HfZrTiNi3PdAs4 (Pm) by r2SCAN -> bare plasma frequency ωpl 0.87 eV, square root of the mean-square Fermi velocity 1.84 ×10⁵ m/s, ρλ 131 ×10⁻¹⁶ Ω m², lowest plasma frequency ωp 0.53 eV, maximum plasma energy ħω_p 1.08 eV, ρ × λ (best axis) 79.0 ×10⁻¹⁶ Ω m²